## protonolysis reaction Ga(CH3)3(g) + CH3OH(g) → Ga(CH3O)(CH3)2(g) + CH4(g)
PW6B95-D3(BJ)//ωB97X-D3(BJ) results
remark: the same calculation in ωB97M-V missed its lab check on activation energies
activation enthalpy ΔH‡ at 298 K for the singlet pathway from isolated reactants: 34.1 kJ mol⁻¹

## hydrogen interstitial (H_i) in low-density amorphous InGaZnO4, density 5.24 g/cc, 168-atom sample no. 7
HSE06 results
remark: a learned potential made the glass; the activation energy is too high, to judge by measurements
percolation barrier for migration, referenced to the deepest site, charge +1: 1.42 eV

## CHF3 adsorbed on amorphous HfO2 with 6.7 OH per nm², coverage 0.84 per nm², intact
r²SCAN+rVV10 results
remark: not checked against measurements; one small patch, and a learned potential made the glass
adsorption energy E_ads (negative = exothermic): -0.68 eV

## hydrogenation of the surface acac ligand to Hacac* by NH3*, leaving NH2*, on Mo(110), Hacac: acetylacetone (enol), acac: acetylacetonate
r²SCAN+rVV10//rev-vdW-DF2 results
remark: the same calculation in rev-vdW-DF2 missed its lab check; the barrier may be too low, as DFT didn't follow the whole path
activation barrier from reactants adsorbed at infinite separation: 1.07 eV